Simulation summary

| Compound | Space group | System | Theory | Remark | Result |
|---|---|---|---|---|---|
| tetragonal Rb2SO2F4 | I4/mmm | - | DFT (LDA) | - | heat of formation -2.2 eV atom⁻¹ |
| WNi2Au | P4/mmm | - | DFT (r2SCAN) | - | average volume per atom 14 Å³/atom |
| monoclinic BiSbSTe2 | Cm | ε_[010] = -2%, uniaxial | rVV10 | - | average volume per atom 32 Å³/atom |
| orthorhombic LaPdZn2Al | Imm2 | - | BEEF-vdW | - | electronic density of states near the Fermi level (within about 0.2 eV) 0.710 states/eV per atom |
| hexagonal CaIrAs | P-6m2 | - | DFT-PBEsol | - | electronic density of states near the Fermi level (within about 0.2 eV) 0.628 states/eV per atom; average band velocity magnitude at E_F 5.226 10⁵ m/s; ħω_p (directional average) 5.660 eV; in-plane Drude plasma frequency 6.657 eV; Drude plasma frequency for light polarized along c 2.729 eV; direction-averaged ρλ 10.32 10⁻¹⁶ Ω m² |
| Cs5CuO2Te | P4/mmm | at 1.5 GPa | r2SCAN+D3(BJ)-ATM | without LO-TO splitting | ω_max(Γ) 639 cm⁻¹ |
| tetragonal GaAlPSb | P-4m2 | - | DFT-PBEsol | - | K_0 66 GPa |
| monoclinic Mg3AsBr3 | Pm | - | DFT (r2SCAN) | - | ⟨d⟩ from the Mg site to its 4 NNs 2.589 angstrom |
| YAuCuSi2 | I-4m2 | - | DFT-PBEsol | - | heat of formation -0.7 eV atom⁻¹ |
| tetragonal YInSbAsO8 | I-4m2 | - | MACE-MPA-0 (machine-learned potential) | - | stiffness matrix element C44 44.11 GPa; Poisson's ratio ν_H in the Hill approximation 0.344; polycrystalline longitudinal sound velocity 6.040 km/s; v_t (polycrystal) 2.949 km/s; Debye temperature from elastic constants 410.7 K |
| hexagonal TiMo3N4 | P-6m2 | - | hybrid DFT (HSE06) | - | computed energy gap 0.0 eV |
| orthorhombic MoCu3 | Pmmm | - | DFT (r2SCAN) | - | computed energy gap 0.0 eV |
| trigonal CaSnWO6 | P312 | - | DFT (LDA) | - | G_VRH 49.18 GPa; aggregate Young's modulus Y (VRH) 128.2 GPa; stiffness matrix element C11 244.7 GPa; stiffness matrix element C12 131.8 GPa; stiffness matrix element C13 65.29 GPa |
| rhombohedral PdSnSe2 | R-3m | - | hybrid DFT (HSE06) | - | electronic density of states near the Fermi level (within about 0.2 eV) 0.489 states/eV per atom; average band velocity magnitude at E_F 8.024 10⁵ m/s |
| monoclinic V2PtS4Se2 | C2/m | - | rVV10 | - | heat of formation -0.7 eV atom⁻¹ |
| hexagonal K4Na2AsP | P-6m2 | - | DFT (r2SCAN) | - | computed energy gap 0.7 eV |
| orthorhombic Li3Rh6SiGe2 | Immm | - | TM | doubtful: the cell isn't fully relaxed | electronic density of states near the Fermi level (within about 0.4 eV) 0.265 states/eV per atom; mixing enthalpy with respect to Fm-3m LiRh2Ge and Fm-3m LiRh2Si 1.886 meV atom⁻¹ |
| tetragonal K4TeSe | P4/mmm | - | HISS+SOC | - | average electron effective mass 0.34 mₑ |
| orthorhombic CsAg2Cl3 | Immm | cell parameters taken from RbAg2Cl3 | DFT (r2SCAN) | - | average nearest-neighbor distance ⟨d_NN⟩ 2.733 angstrom; ⟨d⟩ from the Cs site to its 8 NNs 3.472 angstrom |
| NaBaAs | P-6m2 | - | PET-OMAD-S (machine-learned potential) | - | stiffness matrix element C44 9.16 GPa; Poisson's ratio ν_H in the Hill approximation 0.317; polycrystalline longitudinal sound velocity 3.309 km/s; v_t (polycrystal) 1.713 km/s; Debye temperature from elastic constants 183.4 K |
| cubic HfRh2Zn | Fm-3m | - | DFT-PBEsol | without LO-TO splitting | ω_max(Γ) 191 cm⁻¹ |
| trigonal Mn3HgS2Te2 | P3m1 | - | DFT-PBEsol | not the ground state | average volume per atom 26 Å³/atom |
| monoclinic BeZn3S2Se2 | Pm | - | PET-MAD-S 1.6 (machine-learned potential) | without LO-TO splitting | ω_max(Γ) 499 cm⁻¹ |
| cubic Rb2LiGaF6 | Fm-3m | - | N12 | - | static ε_r 10 |
| trigonal Hf3TaBi2P2 | P3m1 | - | r2SCAN+SOC | - | heat of formation -0.7 eV atom⁻¹ |
| orthorhombic In3Ga2AlP6 | C222 | - | DFT (r2SCAN) | - | ρ_calc 4.206 g/cm^3; average nearest-neighbor distance ⟨d_NN⟩ 2.426 angstrom; cell length a 5.666 angstrom; unit-cell edge length b 17.00 angstrom; unit cell dimension c 5.712 angstrom; ⟨d⟩ from the P site to its 4 NNs 2.462 angstrom |
| trigonal ZrTi2Se6 | P-3m1 | ε_[1-100] = -1.2%, uniaxial | HSE06+D3(BJ) | - | electronic density of states near the Fermi level (within about 0.2 eV) 0.084 states/eV per atom; strain energy 1.176 meV atom⁻¹; tension-positive uniaxial stress -1.400 GPa |
| cubic NbMo3 | Fm-3m | - | MACE-MPA-0 (machine-learned potential) | without LO-TO splitting | ω_max(Γ) 233 cm⁻¹ |
| Ba2GaO4 | I4/mmm | - | DFT (r2SCAN) | - | average volume per atom 15 Å³/atom |
| BiNbO4 | P2/c | - | DFT-PBEsol | - | v_t (polycrystal) 2.675 km/s; Debye temperature from elastic constants 378.9 K |
| tetragonal In4NPAs2 | P-4m2 | - | DFT (r2SCAN) | without LO-TO splitting | ω_max(Γ) 392 cm⁻¹ |
| orthorhombic Mo2CSi | Pmn21 | - | hybrid DFT (HSE06) | - | electronic density of states near the Fermi level (within about 0.2 eV) 0.429 states/eV per atom |